First-principles data

[r²SCAN+rVV10] C10H8CuN2O6PV in P-1: Pugh's ratio B/G = 2.40, v_l = 3.97 km/s, transverse speed of sound = 2.05 km/s, Debye-averaged speed of sound = 2.30 km/s, Debye temperature θ_D = 313 K, κ_L,min = 0.94 W m-1 K-1
[r2SCAN] Zr5Si2Te2 in Cmce: unscreened free-carrier plasma energy ħω_p = 1.39 eV, lowest unscreened intraband plasma energy over electric-field directions = 1.20 eV, lowest plasmon energy = 17.88 eV, localised surface plasmon Q factor (−ε_1/ε_2) for 633 nm light = 0.01, opaque-surface solar absorptance α_sol = 46 %, visible light transmission (VLT) through a 10 nm film = 33 %